{"compound": "W2C", "space_group": "P-31m", "system": "V on W's site", "method": "optB86b-vdW on r2SCAN geometries", "remark": "not checked against measurements", "V impurity formation energy, referenced to bulk V and bulk W [eV]": -1.02}
{"compound": "Al3 Ni2", "space_group": "P-3m1", "system": "chlorine interstitial migration, parallel to the (001) plane, where diffusion is fastest, p(Cl2) = 1 bar, dilute limit, compound formation neglected", "method": "r2SCAN+rVV10 + harmonic transition-state theory on rescaled r2SCAN geometries and vibrations", "remark": "not checked against measurements; the lowest interstitial has a host atom off its site, which may take a high barrier to reach; in the undisturbed crystal it would dissolve less, bind to vacancies much more strongly and perhaps move faster; one hop wasn't confirmed by a DFT saddle, so a barrier may be higher; reaching this path from the most stable site may cost more", "log₁₀[Φ/(atoms m⁻¹ s⁻¹)] at 100 °C": -21.8, "log₁₀[Φ/(atoms m⁻¹ s⁻¹)] at 400 °C": -4.1, "log₁₀[Φ/(atoms m⁻¹ s⁻¹)] at 800 °C": 4.2}
{"compound": "reactant complex (RC) of the protolysis RuOF4(g) + H2O2(g) → RuO(OOH)F3(g) + HF(g)", "system": "total electron spin 0", "method": "ωB97X-D3(BJ) (ωB97X-V for some structures)", "ΔS with respect to the free reactants at 298 K and 1 bar [J/(mol K)]": -150.3}
{"compound": "HfZrO4", "space_group": "Pc", "system": "F on O's site next to interstitial H, on the O site with 1 Hf + 2 Zr neighbours at a mean 2.11 Å, net spin 1 μB at charge -1 and 0 μB at charge -2", "method": "DD-r2SCAN + one-dimensional multiphonon theory with HSE06 coupling", "remark": "one charge is never the lowest (negative U); one vibration describes it poorly; such values missed their lab check badly, and real capture can be far faster", "electron trapping cross-section at 300 K, direct multiphonon mechanism, trap charge -1 before capture [cm²]": 4e-24}
{"compound": "α-Al2O3", "system": "palladium substitutional on aluminum, charge -2, spin 1/2, about C1 symmetry, nucleus: O with 3 Al at 1.80 to 1.92 Å and 1 Pd at 2.30 Å, 2.3 Å from the atom with the most spin", "method": "r2SCAN on HSE06 geometries", "atomic spin population (Voronoi partitioning) [electrons]": 0.068}
{"compound": "HfO2", "space_group": "Pca21", "system": "C on O's site next to Zr on Hf's site, charge -1, spin 1/2, on the O site with 4 Hf at a mean 2.18 Å, about C1 symmetry, nucleus: Zr with 6 O at 2.05 to 2.29 Å and 1 C at 2.19 Å, part of the defect, 2.19 Å from the atom with the most spin", "method": "r2SCAN on HSE06 geometries", "remark": "this charge is never the stable one; the isotropic part is numerically unsure by about 3 MHz; the electron may be partly the host's own; the isotropic part lacks core polarization; in a test radical the isotropic part was over 25% off the all-electron value", "isotropic hyperfine parameter a for zirconium-91 [MHz]": -37.5}
{"compound": "amorphous HfOF2", "system": "reaction Hf(HCOO)3* + F* → Hf vacancy + HfF(HCOO)3(g) at a top Hf atom (originally bonded to 6 F), 1.39 nm² cell", "method": "ωB97M-V//r2SCAN+rVV10", "remark": "not checked against measurements; one site of one small amorphous model", "etch product desorption energy [eV]": 4.33}
{"compound": "surface of dried amorphous SiO2, with exposed Si atoms under strain and 1.4 free OH per square nanometre", "system": "C atom (bonded to 2 H, O and C; one of 4 alike) of intact adsorbed Si(OEt)4, adsorbate coverage of 0.69 per nm²", "method": "r2SCAN ΔSCF on r2SCAN+rVV10 geometries", "remark": "not checked against measurements; one small patch, and a learned potential made the glass; the surface is metastable, as it has a lower form; at best metastable, as a reacted form is lower", "ΔBE C 1s vs. C bonded to 2 H, O and C in Si(OEt)4(g) [eV]": 0.39, "initial-state part of the C 1s shift (relative to C bonded to 2 H, O and C in gaseous Si(OEt)4) [eV]": 1.29, "final-state (screening) part of the C 1s shift (relative to C bonded to 2 H, O and C in gaseous Si(OEt)4) [eV]": -0.90}
{"compound": "amorphous In-Ga-Zn-O (In:Ga:Zn = 1:4:1)", "system": "O atom (bonded to 1 In and 3 Ga; 3.17 Å from the defect) at an O vacancy (charge +2; the missing O was bonded to 1 In, 1 Ga and 1 Zn; nearest metals Zn at 2.2 Å, In at 2.4 Å, Ga at 2.7 Å, Ga at 3.2 Å and Ga at 3.8 Å)", "method": "DFT (r2SCAN)", "remark": "such values missed their lab check; a learned potential made the glass; the sign means little, as η is near 1", "C_Q(¹⁷O) [MHz]": 2.26, "electric-field-gradient (EFG) asymmetry η": 0.90}
{"compound": "reaction Ir(MeCp)(chd)* → Ir(chd)* + (MeCp)* on Ir(211) precovered with 7.7 O per nm²", "system": "1.82 nm² cell, chd: 1,3-cyclohexadiene", "method": "RPBE//rev-vdW-DF2", "remark": "an adsorbate's ring lies on the surface, and has nearly left its metal; an adsorbed state may be short-lived; the reactant is unbound in this method, so this means little", "barrier height from the adsorbed reactant to the transition state [eV]": 0.02}
{"compound": "gaseous Sc(CH3O)Cp2", "method": "ωB97X-D3(BJ)", "dipole moment [D]": 0.74}
{"compound": "GaN (wurtzite), In content 16.7% of cation sites", "system": "(0001) film biaxially strained by -1%, one Ga40In8N48 SQS, P reversal in 48 f.u., lowest path found, path unconstrained", "method": "DFT (LDA)", "remark": "not checked against measurements", "barrier height for polarization switching [meV per formula unit]": 123.8}
{"compound": "m-phase HfO2(001) on an amorphous SiO2 layer", "system": "Hf atom (bonded to 6 O at 1.95 to 2.33 Å; 2.2 Å from the defect's centre; 1.1 Å into the monoclinic HfO2 from the interface) at an O vacancy (charge +1; spin moment 1 μB; 0.8 Å into the monoclinic HfO2 from the interface) in a stack", "method": "r2SCAN ΔSCF on HSE06 geometries", "remark": "atoms' shifts narrowly missed their lab check; one small model of the interface; the mean of any spin-split line; includes a move of the unpaired electrons, which photoemission may not show; the frozen core made Hf's shifts 21% too large in test molecules", "ΔBE (Hf 4f, same atom, with defect minus without) [eV]": 0.16}
{"compound": "amorphous InGaZnO4 (a-InGaZnO4)", "system": "O atom (bonded to 1 In, 1 Ga and 1 Zn; 2.58 Å from the defect) at an O vacancy holding one H (charge -1; as H on metal; the missing O was bonded to 3 In and 1 Zn; nearest metals In at 2.1 Å, In at 2.1 Å, In at 2.4 Å, Zn at 2.4 Å and Zn at 3.0 Å)", "method": "DFT (r2SCAN)", "remark": "such values missed their lab check; a learned potential made the glass; it may ionize in a larger cell; metals trap two of the electrons, and in HSE06 such forms are almost never as stable as charge +1", "C_Q(¹⁷O) [MHz]": 4.50, "electric-field-gradient (EFG) asymmetry η": 0.72}
{"compound": "the reaction HfBr2* → HfBr* + Br* on Si-terminated HfSi(210) (axes b < c < a)", "method": "rev-vdW-DF2", "length of the breaking Hf-Br bond in the transition state [Å]": 3.52, "modulus of the imaginary harmonic frequency of the transition structure on a rigid slab [cm⁻¹]": 21, "net Bader charge of the adsorbate at the transition state [e]": -0.28, "zero-point energy contribution to the forward activation barrier [eV]": -0.01}
{"compound": "near-interface O dangling bond bonded to three Hf for a-HfO2 on 1L-MoS2", "system": "1.8 Å into the amorphous HfO2 from interface 1, total charge 0, reaction: O-H → bare O + H on a nearby anion", "method": "r2SCAN+rVV10 + transition-state theory with a kT/h prefactor", "remark": "one path at one site in one model; not checked against measurements", "log₁₀ of the forward reaction rate (s⁻¹) including zero-point energy at 125 °C": 6.0, "log₁₀ of the forward reaction rate (s⁻¹) including zero-point energy at 400 °C": 9.0, "base-10 logarithm of the reverse rate constant (s⁻¹) including zero-point energy at 125 °C": 0.4, "base-10 logarithm of the reverse rate constant (s⁻¹) including zero-point energy at 400 °C": 5.7}
{"compound": "an N vacancy near the interface of Si3N4 on the polar faces of Al0.25Ga0.75N", "system": "3.9 Å into the Al0.25Ga0.75N from interface 1, the metal face, (0001), of Al0.25Ga0.75N against Si3N4", "method": "HISS", "remark": "one site in one model; a metastable level in HSE06; the same calculation in HSE06 missed its lab check", "(+3/+2) charge transition level above the VBM of Al0.25Ga0.75N [eV]": 1.10, "(+2/+1) charge transition level above the VBM of Al0.25Ga0.75N [eV]": 1.02}
{"compound": "zinc-blende InAs", "space_group": "F-43m", "system": "Au on In's site, neutral, 2 unpaired electrons", "method": "PBEsol (partly with r2SCAN force constants) + T-matrix and Boltzmann transport", "remark": "the same calculation in r2SCAN missed its lab check; leaves out scattering by the defect's spin or reorientation; from a small supercell, whose images affect the defect strongly; the host's gap nearly or wholly closes in this functional", "defect concentration giving ΔκL/κL,0 = −10% at 300 K [cm⁻³]": 3.8e+18, "defect concentration giving ΔκL/κL,0 = −50% at 300 K [cm⁻³]": 7.4e+19}
{"compound": "the aqueous oxidation of the Si-Si bond of Si(SiH3)(OH)2-SiH3 (a cluster model of silicon) by H2O2", "system": "1 further explicit water, etchant at 1 mol/L, an alternative to the lowest path found, one-step oxidation", "method": "LC-ωPBE-D3(BJ)/SMD//B3LYP-D4", "remark": "this method missed its lab check", "Gibbs energy of activation at 25 °C taken as the largest increase from the reactants or any preceding minimum [kJ/mol]": 147.2}
{"compound": "short-circuited TaN(111)/Pca2_1-Hf0.5Zr0.5O2(001)/TaN(111) heterostructure with each electrode terminated by its Ta plane", "system": "8 cation planes thick, ordered alloy, rock-salt TaN strained to fit the film, abrupt single-domain model, polarization counted from cubic fluorite, with 1 O added for each outermost cation at its top interface, polarized away from the top interface, at the interface that the polarization points toward", "method": "r2SCAN+rVV10", "remark": "not checked against measurements", "distance between the film's outermost cation plane and the first electrode plane [Å]": 2.54, "electrode rumpling (first atomic layer) [Å]": 0.53, "net Bader charge on the half of the electrode adjacent to the interface [e/nm²]": 1.60, "average net Bader charge of the outermost O in the film [e]": -1.33, "largest outward offset of the film's O from its terminal cation layer [Å]": 1.36}
{"compound": "lone molybdenum adatom on the bare (-111) facet of monoclinic-phase ZrO2", "system": "unreacted with the surface", "method": "HSE06+D3(BJ)//r2SCAN+rVV10", "remark": "the same calculation in r2SCAN+rVV10 missed its lab check; rests on an intact structure that is metastable against reacting with the surface", "adsorption energy relative to the isolated gas-phase atom (positive = exothermic) [eV]": 1.33}
{"compound": "the aqueous cleavage of the Ga-Sb bond of GaCl2(H2O)-SbH2 (a cluster model of GaSb) by acid hydrolysis with H3O⁺", "system": "3 further explicit waters, etchant at 1 mol/L, hydrolysis", "method": "PBE0-D3(BJ)/SMD//B3LYP-D4", "remark": "this method missed its lab check; includes the metal's uptake of water; the metal may hold too few waters", "Gibbs energy of the reaction intermediate referenced to the infinitely separated reactants (bond still intact, nothing newly coordinated to the metal except water, 25 °C) [kJ/mol]": 60.5}
{"compound": "o-Hf0.5Zr0.5O2 (Pca2_1) anion-codoped with N (1.56% of the anion sites) and F (1.56% of the anion sites)", "system": "0 GPa, one Hf16Zr16O62NF quasirandom supercell, spatially uniform +P to −P switching, cross-plane oxygen motion through Pbcm", "method": "r2SCAN+rVV10", "remark": "not checked against measurements", "barrier height for polarization switching [meV per formula unit]": 146.6, "end-point energy difference of the switching path (final minus initial) at fixed dopant arrangement [meV per formula unit]": 2.4, "Ps along c (ΔP/2) [μC/cm2]": 66.7}
{"compound": "H/4H-SiC(0001) at a coverage of one H on every surface Si site", "system": "etch step (*C)3Si• + NF3(g) → (*C)3SiF + NF2(g) (the dangling bond taking F from NF3), 0.98 nm² surface cell", "method": "HSE06-D3(BJ)//r2SCAN+rVV10", "remark": "this method missed its lab check on barriers; on the hexagonally stacked one of this polytype's two terraces; semilocal DFT tends to lower or remove radicals' barriers", "activation barrier relative to the adsorbed reactants [eV]": 0.21, "ΔE‡ measured from the separated reactants [eV]": 0.08, "reverse barrier height (from an intermediate state) [eV]": 4.27, "overall barrier height (greatest energy of any state above any preceding one, desorption steps included) [eV]": 0.21}
{"compound": "the second transition state in the aqueous cleavage of the Nb-N bond of NbO(OH)2-NHNbO(OH)2 (a cluster model of the oxidised surface of a nitride of Nb) by H3PO4", "system": "3 further explicit waters, etchant at 1 mol/L, a path on which the metal first binds the new group; at this point: H transfer", "method": "B3LYP-D4/C-PCM", "imag. freq. (abs. value) [cm⁻¹]": 619}
{"compound": "a-Si3N4 surface model with NH2 and NH terminations (areal densities of 4.3 and 4.3 nm⁻², respectively)", "system": "band of the C-H stretch of CH3 bonded to N (the 2nd highest in wavenumber of 3 such; one mode per cell) at the reacting site after the step N-H* + Hf(NMe2)4 → N-Hf(NMe2)3* + HNMe2, cell area 1.2 nm²", "method": "DFT (PBEsol)", "remark": "not checked against measurements; one small patch, and a learned potential made the glass; the product may have lower forms; rough, from few k-points", "IIR per cell (in-plane, x + y) [km/mol]": 60}
{"compound": "2H-WS2", "space_group": "P63/mmc", "system": "C on S's site next to Mo on W's site, 2H polytype, at the measured lattice, charge 0, atom: Mo with 1 C at 2.02 Å and 5 S at 2.41 to 2.43 Å, part of the defect", "method": "r2SCAN ΔSCF", "remark": "such values missed their lab check, which had only other elements", "Mo 3d core-level shift with respect to Mo_W in the 0 charge state [eV]": -0.17, "initial-state Mo 3d binding-energy shift with respect to the Mo_W defect with charge 0 [eV]": -0.19, "final-state relaxation contribution to the Mo 3d BE shift (reference: Mo on the W sublattice at charge 0) [eV]": 0.02}
{"compound": "N1 Ta1", "space_group": "P-62m", "system": "ruthenium diffusion via vacancies, substituting for Ta, as a complex with a vacant Ta site", "method": "PBEsol on r2SCAN geometries", "remark": "not checked against measurements; activation energies built on it missed their lab check", "activation energy for migration in the [001] direction [eV]": 3.72, "upper bound on the migration barrier for three-dimensional diffusion [eV]": 4.93, "highest transition-state energy among the impurity hops, referenced to the ground-state impurity–vacancy complex [eV]": 1.43}
{"compound": "Co", "space_group": "P63/mmc", "system": "cleavage through a sheet of interstitial He in the (0001) plane, 4.78 He per nm² or 1 per 4 primitive cells of the plane, neutral cell, cut between atomic planes 1.98 Å apart, with He in the crystal before cleaving", "method": "DFT (PBEsol)", "Bader charge on He [e]": -0.15, "shortest He-Co interatomic distance [Å]": 1.645, "magnetic moment on the He atom [μ_B]": 0.02, "dilation normal to the plane of the sheet [Å]": 0.26}
{"compound": "bare Ta(110)", "system": "W atom (in C4O4W; bonded to 4 C, and to 2 Ta of the surface) of the adsorbed product of the step W(CO)5* → W(CO)4* + CO* (earlier: W(CO)6 dissociates at its bond to CO), coverage 0.81 per nm²", "method": "RPBE ΔSCF on r2SCAN+rVV10 geometries", "remark": "its lab check passed, but had no case like this; its calibration, in a metal, may not carry over; the product may have lower forms; less sure for a transition metal in a compound", "EB(W 4f7/2) (EF = 0, calibrated to one experimental line) [eV]": 31.23}
{"compound": "La on Si's site near the interface of SiO2 on Si(001) (model 3)", "system": "site in the amorphous SiO2 film, 2.0 Å off interface 2, CN = 4 (O)", "method": "hybrid DFT (HSE06)", "remark": "one site in one model", "net magnetic moment (spin only) in charge state -1 [μ_B]": 0.00, "shortest interatomic distance from the La atom to a bonded neighbour, O, charge state -1 [Å]": 2.167, "atomic charge of La in the intrinsic atomic orbital basis, charge state -1 [e]": 1.24}
{"compound": "elementary step SiH2Cl2* → SiHCl2* + H* on the Si termination of tetragonal WSi2(112) at 6.4 nm⁻² Br precoverage", "system": "surface cell area 1.24 nm²", "method": "optB88-vdW//rev-vdW-DF2", "remark": "the same calculation in rev-vdW-DF2 missed its lab check on clean surfaces' barriers; the layer has a lower arrangement that the search missed; the barrier may be too high, as the path starts above the reactants' lowest state; the surface itself rearranges; the layer rearranges into a higher form than its reference, and a lower one may exist; it binds differently on the clean surface", "transition-state destabilisation relative to the clean surface, both energies referenced to the gas (positive = less stable) [eV]": 1.31}